DFT results

PBE gives Hf2IrGe (P2_1/m, #11) a formation energy of -0.8 eV/atom.
r²SCAN gives Li5NCl2 (R-3m) a calculated Eg of 2.5 eV.
r²SCAN+U gives LuUF8 (P-4) (remark: the magnetic order is undecided) a magnetization M of 0.1 μB per atom.
r²SCAN+D4 gives Si4H9Cl5 (P1, #1) a formation energy of -0.4 eV/atom.
r²SCAN+U gives BeMnSiO4 (Cc) a site magnetic moment (max.) of 4.14 μ_B, a saturation magnetisation μ_0M_s of 0.00 T and an E(lowest non-FM order) − E(FM) of -3.3 meV per magnetic atom.
r²SCAN predicts that La2O3 (Pnma) has a formation energy of -3.6 eV/atom. In the lab, La2O3 (A-type, P-3m1) shows a formation enthalpy of -1793.7 kJ/mol (298 K).
r²SCAN+rVV10 predicts that CaLaAs (P4/nmm, #129) has a magnetization M of 0.0 μB per atom.
PET-MAD, harmonic (on a structure that the potential relaxed and DFT didn't) gives HgCdO2 (Cm, #8) a frequency of the softest zone-centre optic mode with a machine-learning interatomic potential (negative when imaginary) of 9 cm^-1, a MLIP highest zone-center phonon frequency without the non-analytical correction of 707 cm^-1, a lowest cell-doubling zone-boundary phonon frequency (MLIP, imaginary modes shown as negative) of 5 cm^-1, a frequency of the most unstable phonon mode with a machine-learned interatomic potential (negative, or 0 if all modes are stable) of 0 cm^-1, a MLIP maximum phonon frequency of 707 cm^-1 and a first moment of the normalised phonon DOS from a machine-learned potential of 244 cm^-1.
r²SCAN+U predicts that Rb2CrO3 (Cmce, #64) has a formation energy of -2.0 eV/atom.
r²SCAN+rVV10 predicts that BaMgI4 (I-42m) has a volumetric mass density of 4.25 g/cm^3, an energy relative to competing phases of 74 meV/atom and a cohesive energy of 3.23 eV/atom.
r²SCAN predicts that Cd3MnS4 (P3m1) has a formation energy of -0.9 eV/atom.
r²SCAN, on the structure from r²SCANh predicts that BeTiN2 (P3m1, #156) has an ε∞ (r2SCAN) of 9.30.
r²SCAN+U predicts that Li10Ni27Sn3O40 (P1, #1) (remark: the magnetic order is undecided) has a saturation magnetisation μ_0M_s of 0.06 T and an E(lowest non-FM order) − E(FM) of -32 meV per magnetic atom.
r²SCAN gives Ce2O2(CN2) (P-3m1, #164) a site magnetic moment (max.) of 0.91 μ_B, a saturation magnetisation μ_0M_s of 0.00 T and an E(lowest non-FM order) − E(FM) of -3 meV per magnetic atom.
r²SCAN+rVV10 gives magnesium tellurite (R3c, #161) a volume per atom of 13 Å³ per atom.
PBE predicts that CaMoF5 (C2/c) has a site magnetic moment (max.) of 1.64 μ_B, a saturation magnetisation μ_0M_s of 0.00 T and an E(lowest non-FM order) − E(FM) of -11 meV per magnetic atom.
r²SCAN predicts that FeRuP (Pnma, #62) has a magnetization M of 0.0 μB per atom.
r²SCAN gives NaSc(CO3)2 (R-3, #148) a volumetric mass density of 2.83 g/cm^3, an energy relative to competing phases of -100 meV/atom and a cohesive energy of 5.98 eV/atom.
PBE gives ThAsTe (P2_1/c, #14) a calculated Eg of 0.0 eV.
r²SCAN+U+rVV10 predicts that Sr3Co2O5Cl2 (I4/mmm, #139) has a formation energy of -2.3 eV/atom.
PBE predicts that ZrF3 (Pm-3m) has a site magnetic moment (max.) of 0.46 μ_B, a saturation magnetisation μ_0M_s of 0.15 T, a modulus of the electron spin polarization P(EF) of 100 % and an E(lowest non-FM order) − E(FM) of 23 meV per magnetic atom.
r²SCAN+rVV10 predicts that Cs3(OH)3·2H2O (Pm, #6) has a volumetric mass density of 3.93 g/cm^3, an energy relative to competing phases of 13 meV/atom and a cohesive energy of 3.55 eV/atom.
r²SCAN gives discandium carbide (P-3m1, #164) a site magnetic moment (max.) of 0.06 μ_B and a modulus of the electron spin polarization P(EF) of 43 %.
r²SCAN+rVV10 predicts that CaHBr (P4/nmm) has a calculated smallest direct bandgap minus fundamental bandgap of an isolated layer of 0.00 eV, a monolayer ionization potential of 7.11 eV, a vacuum level difference across the freestanding monolayer of 0.00 eV, a calculated band gap increase from bulk to freestanding monolayer of 0.23 eV and a net magnetic moment per unit area of a freestanding monolayer of 0 μB per nm².